DFT results

* Tm2O2Se in I4/mmm: hybrid DFT (HSE06) (remark: 4f levels left out) theoretical band gap 2.9 eV